Simulation summary

## ThZr₂Fe₉ [R3̄m]
r2SCAN meta-GGA results
largest atomic magnetic moment: 2.63 μB
volume magnetization μ0M: 1.18 T
abs((N_↑ − N_↓)/(N_↑ + N_↓)) at EF: 26 %
min(E_non-FM) − EFM: 103 meV per magnetic atom

## Cu₆Mn₉O₂₀ [P1̄]
r²SCAN+U results
largest atomic magnetic moment: 3.45 μB
volume magnetization μ0M: 0.93 T
min(E_non-FM) − EFM: -11 meV per magnetic atom

## Li₃Mn₃Ti₂O₁₀ [P1̄]
r²SCAN+U results
largest atomic magnetic moment: 3.36 μB
volume magnetization μ0M: 0.00 T
min(E_non-FM) − EFM: -13 meV per magnetic atom

## Ra₄Co₃O₁₀ [P2₁/c]
r2SCAN meta-GGA results
largest atomic magnetic moment: 0.81 μB
volume magnetization μ0M: 0.00 T
min(E_non-FM) − EFM: -65 meV per magnetic atom

## MnSnO₃ (manganese metastannate) [R3c]
r²SCAN+U+rVV10 results
largest atomic magnetic moment: 4.16 μB
volume magnetization μ0M: 0.00 T
min(E_non-FM) − EFM: -18 meV per magnetic atom

## V3Si2O8 [P21/c]
r²SCAN+rVV10 results
remark: the magnetic order is undecided
largest atomic magnetic moment: 1.89 μB
volume magnetization μ0M: 0.58 T
min(E_non-FM) − EFM: 0.0 meV per magnetic atom

## GdMg₂Cu [Cmcm]
r2SCAN meta-GGA results
remark: the magnetic order is undecided
largest atomic magnetic moment: 7.22 μB
volume magnetization μ0M: 0.00 T
abs((N_↑ − N_↓)/(N_↑ + N_↓)) at EF: 0.00 %
min(E_non-FM) − EFM: -1 meV per magnetic atom

## Y₃Ni₆Zn₅ [Immm]
r²SCANh results
largest atomic magnetic moment: 0.27 μB
volume magnetization μ0M: 0.03 T